Formula  Space group  System  Method  Remark  Result
Pt4UB  P6/mmm  -  rMS-RPBEl  doubtful: the cells may be in different spin or electronic states, so their differences needn't come from the stated change  density of electronic states g(E) within roughly 0.4 eV on either side of the Fermi level 1.126 states/eV per atom; spin polarization near the Fermi level 70.34 %; highest spin moment of any atom 2.150 μB
IrGe4  P3121  (0001)-plane biaxial strain: -4.5%  LDA  -  density of electronic states g(E) within roughly 0.4 eV on either side of the Fermi level 0.255 states/eV per atom
ZrTeSe  P1  P1-type order, 54% pairs of dissimilar atoms  vdW-DF3-opt1  -  density of electronic states g(E) within roughly 0.4 eV on either side of the Fermi level 0.354 states/eV per atom
Ni2Rh4WTa  C2  -  PBEsol  -  density of electronic states g(E) within roughly 0.4 eV on either side of the Fermi level 0.640 states/eV per atom; energy relative to the Amm2 ordering 1.488 meV per atom
Sn3TaS2Se6  P2/m  -  rev-vdW-DF2+SOC  -  density of electronic states g(E) within roughly 0.4 eV on either side of the Fermi level 0.257 states/eV per atom
AlAu5Mn  P4/mmm  -  TM  -  density of electronic states g(E) within roughly 0.4 eV on either side of the Fermi level 0.363 states/eV per atom; highest spin moment of any atom 4.142 μB
Pb3Zn3SeTe5  P3m1  on the lattice of Cd3Zn3SeTe5  r2SCAN  -  density of electronic states g(E) within roughly 0.4 eV on either side of the Fermi level 0.114 states/eV per atom
Co2Ti5  C2/c  -  r2SCAN+rVV10  doubtful: the average over energy may be far from the value at the Fermi level itself, and can even change the other way  density of electronic states g(E) within roughly 0.4 eV on either side of the Fermi level 0.868 states/eV per atom
Nb6HfC2N5  Imm2  P = 12 GPa  r2SCAN  -  density of electronic states g(E) within roughly 0.4 eV on either side of the Fermi level 0.388 states/eV per atom
WTa3As4  Pm  -  LDA  -  density of electronic states g(E) within roughly 0.4 eV on either side of the Fermi level 0.399 states/eV per atom
Cu5Mn3  P2/m  keeping the Mn3Pd5 lattice  PBEsol  -  density of electronic states g(E) within roughly 0.4 eV on either side of the Fermi level 0.724 states/eV per atom; highest spin moment of any atom 3.833 μB
InCrTe4  P2/m  -  LDA  -  density of electronic states g(E) within roughly 0.4 eV on either side of the Fermi level 0.527 states/eV per atom; highest spin moment of any atom 2.542 μB
Ni5PdCo3Fe3  Pmm2  P = 8 GPa  PBEsol  -  density of electronic states g(E) within roughly 0.4 eV on either side of the Fermi level 0.839 states/eV per atom; spin polarization near the Fermi level -44.66 %; highest spin moment of any atom 2.760 μB
CoRu8Nb2Ta  Cm  (001)-plane biaxial strain: -1.5%  r2SCAN  -  density of electronic states g(E) within roughly 0.4 eV on either side of the Fermi level 1.058 states/eV per atom; energy difference ΔE with respect to the unstrained lattice 12.35 meV per atom; mean in-plane stress σ∥ (positive = tensile) -9.366 GPa
MoMnAs  P-43m  -  PBEsol  -  density of electronic states g(E) within roughly 0.4 eV on either side of the Fermi level 0.470 states/eV per atom
Al5LiIr6  Cmmm  [001] axis strained by +1.5%, remaining dimensions unchanged  r2SCAN  -  density of electronic states g(E) within roughly 0.4 eV on either side of the Fermi level 0.186 states/eV per atom; uniaxial stress σ (positive in tension) 5.910 GPa
Co4Mg2SrSi4  I-42m  P = 5 GPa  LDA  -  density of electronic states g(E) within roughly 0.4 eV on either side of the Fermi level 0.497 states/eV per atom
AgNi4Se8  F-43m  [111] axis strained by +2.4%, remaining dimensions unchanged  r2SCAN  -  density of electronic states g(E) within roughly 0.4 eV on either side of the Fermi level 0.562 states/eV per atom; energy difference ΔE with respect to the unstrained lattice 3.452 meV per atom; uniaxial stress σ (positive in tension) 2.278 GPa
NbWMn2  P4/mmm  P4/mmm order with 33% unlike pairs  LDA  -  density of electronic states g(E) within roughly 0.4 eV on either side of the Fermi level 1.360 states/eV per atom
Ni5AgCu4Al2  Cm  -  r2SCAN  -  density of electronic states g(E) within roughly 0.4 eV on either side of the Fermi level 0.489 states/eV per atom
BaYSi4  P6/mmm  -  r2SCAN  -  density of electronic states g(E) within roughly 0.4 eV on either side of the Fermi level 0.446 states/eV per atom
TiLa3Sb5  P63/mcm  [11-20] axis strained by -3%, remaining dimensions unchanged  MS-PBEl  doubtful  density of electronic states g(E) within roughly 0.4 eV on either side of the Fermi level 0.400 states/eV per atom
Zn4ScHf  P63mc  -  r2SCAN+SOC  -  density of electronic states g(E) within roughly 0.4 eV on either side of the Fermi level 0.802 states/eV per atom
WTi2IrO8  Cmm2  at 15 GPa  r2SCAN  -  density of electronic states g(E) within roughly 0.4 eV on either side of the Fermi level 0.203 states/eV per atom
V2Mo2STe7  P3m1  uniaxial strain ∥ [0001]: -0.5%  TASK  -  density of electronic states g(E) within roughly 0.4 eV on either side of the Fermi level 0.312 states/eV per atom; spin polarization near the Fermi level 25.78 %; highest spin moment of any atom 1.627 μB
Sn4S4SeTe3  P3m1  (0001)-plane biaxial strain: +2%  LDA  -  density of electronic states g(E) within roughly 0.4 eV on either side of the Fermi level 0.296 states/eV per atom
CoPtFeMn  Imm2  [100] axis strained by -3.6%, remaining dimensions unchanged  HSE06  doubtful: it relaxed to a cell whose proportions differ from the given one's by over 8%  density of electronic states g(E) within roughly 0.4 eV on either side of the Fermi level 0.342 states/eV per atom; highest spin moment of any atom 4.234 μB; uniaxial stress σ (positive in tension) -6.317 GPa
AgSb2F12  P-1  +1.6% equibiaxial strain in (001), other strain components zero  LDA  doubtful: the average over energy may be far from the value at the Fermi level itself, and can even change the other way  density of electronic states g(E) within roughly 0.4 eV on either side of the Fermi level 0.251 states/eV per atom
Mn4CoIr7Al4  P-43m  -  r2SCAN  -  density of electronic states g(E) within roughly 0.4 eV on either side of the Fermi level 0.490 states/eV per atom; spin polarization near the Fermi level 80.16 %; highest spin moment of any atom 3.512 μB
AgCo7Ta4  R-3m  uniaxial strain ∥ [1-100]: -3%  PBEsol  -  density of electronic states g(E) within roughly 0.4 eV on either side of the Fermi level 1.352 states/eV per atom; spin polarization near the Fermi level -0.85 %; highest spin moment of any atom 0.030 μB; energy difference ΔE with respect to the unstrained lattice 12.09 meV per atom; uniaxial stress σ (positive in tension) -10.30 GPa
AgGdMg2  I4/mmm  P = 3 GPa  r2SCAN  -  density of electronic states g(E) within roughly 0.4 eV on either side of the Fermi level 0.414 states/eV per atom; highest spin moment of any atom 7.046 μB
Al7Cu2Pt5  Cmmm  (001)-plane biaxial strain: -1.6%  SOGGA  -  density of electronic states g(E) within roughly 0.4 eV on either side of the Fermi level 0.244 states/eV per atom; mean in-plane stress σ∥ (positive = tensile) -2.856 GPa